1. BaBiBS4 (C2/m): GGA-PBEsol (remark: without LO-TO splitting) highest zone-center phonon frequency 894 cm-1
2. Ta₂Zr₃VN₆ (P6̄m2): PBEsol+DMFT largest lasting moment of a d shell in the paramagnet 0.543 μB, largest instantaneous moment of a d shell 1.847 μB, mass enhancement of the quasiparticles 1.172
3. Ga2AlAs3 (P3m1): r²SCAN lowest optical phonon at the zone centre (negative if imaginary) 40.61 cm⁻¹
4. MgCd5Te6 (R3): HSE calculated smallest direct gap 1.821 eV
5. NaLiCdSiS₂Se₂ (P1): r²SCAN lowest optical phonon at the zone centre (negative if imaginary) 57.54 cm⁻¹, mean electronic relative permittivity 4.572, long-wavelength refractive index (mean over directions) 2.138
6. CsHS₃ (P2₁): PET-OMat-S (machine-learned potential) volume 30.3 Å³/atom
7. Lu₂ZrIn (P4/mmm), on the lattice of Sc2ZrIn: optB88-vdW density of states within about 0.2 eV of the Fermi level 0.954 states/eV per atom
8. AlB₂N₃ (Imm2): MN15 calculated smallest direct gap 6.497 eV